Computed values

Formula & Space group & Case & Functional & Remark & Slope of the formation energy with tensile biaxial strain in the (001) plane (charge +1, Fermi level at the valence band top) [meV/%] & Slope of the formation energy with tensile strain under uniaxial stress along [100] (charge +1, Fermi level at the valence band top) [meV/%] \\
\hline
monoclinic HfO2 & P21/c & interstitial F next to interstitial H, in its lowest form at each charge & DD-r²SCAN & the supercell may bias an open shell's anisotropy; not checked against measurements & -45 & 42 \\
ZnGaInO4 & P2/m & defect pair of gallium-site tin and oxygen-site nitrogen, ordered cation arrangement, most stable geometry at each charge q & DFT-HSE06 & the supercell may bias an open shell's anisotropy; not checked against measurements & 17 & -1 \\